formula & space group & case & method & result \\
\hline
SrC2-II & C2/c & - & GW (G₀W₀@PBEsol) & calculated band gap 3.98 eV \\
Al1 In5 P6 & Cm, monoclinic & uniaxial [001] strain of +3%, laterally clamped & r²SCAN+D3(BJ) & calculated smallest direct gap 1.155 eV \\
Co1 Mn1 S2 & R$\bar{3}$m, rhombohedral & - & GGA-PBEsol & net magnetization 1.10 μB per atom \\
TiNbSi4 & P21/m & - & r²SCAN & heat of formation -0.47 eV per atom \\